At the HSE06 level, a Mg atom occupying an Al lattice site adjacent to a Zn atom occupying an Al lattice site (Mg_Al–Zn_Al) in wurtzite AlN (charge 0, spin 1, about Cs symmetry, nucleus: Al with 4 N at 1.88 to 1.89 Å, 1.88 Å from the atom with the most spin, mean of 2 alike) (remark: the isotropic part lacks core polarization) shows an isotropic ²⁷Al hyperfine coupling a of -12.6 MHz and an axial ²⁷Al hyperfine coupling b (A∥ = a + 2b) of 0.53 MHz.
According to DD-PBE0 on HSE06 geometries, Al on Ga's site next to Ca on Ga's site in β-Ga2O3 [C2/m] (charge +1, spin 1, on the Ga site with 6 O at a mean 2.00 Å and the Ga site with 6 O at a mean 2.00 Å, about C1 symmetry, nucleus: Al with 6 O at 1.88 to 1.96 Å, part of the defect, 5.24 Å from the atom with the most spin) (remark: the isotropic part lacks core polarization) has an isotropic ²⁷Al hyperfine coupling a of -8.32 MHz and an axial ²⁷Al hyperfine coupling b (A∥ = a + 2b) of 0.64 MHz.
At the PBEsol on HSE06 geometries level, an Al atom occupying a Mg lattice site adjacent to a Sc atom occupying a Mg lattice site (Al_Mg–Sc_Mg) in MgO [Fm-3m, #225] (charge +1, spin 1/2, about C2v symmetry, nucleus: Al with 6 O at 1.93 to 1.99 Å, part of the defect, 3.02 Å from the atom with the most spin) (remark: the isotropic part lacks core polarization) shows an isotropic ²⁷Al hyperfine coupling a of 116 MHz and an axial ²⁷Al hyperfine coupling b (A∥ = a + 2b) of 0.34 MHz.
According to PBEsol on HSE06 geometries, Rh at an interstitial site (Rh_i) in alpha-Al2O3 (charge +1, spin 1, about S6 symmetry, nucleus: Al with 6 O at 1.83 to 1.98 Å, 3.7 Å from the atom with the most spin, mean of 6 alike) (remark: the isotropic part lacks core polarization) has an isotropic ²⁷Al hyperfine coupling a of 4.63 MHz and an axial ²⁷Al hyperfine coupling b (A∥ = a + 2b) of 0.61 MHz.